Calculated properties

As1 S2 Sb2 [C2/m, No. 12], Ta substituting for Sb (5-fold site), sublattice concentration 1/12 | rVV10 | substitutional energy -0.66 eV
stannite-type Cu2CdSiTe4 | HSE06 | calculated direct band gap 1.325 eV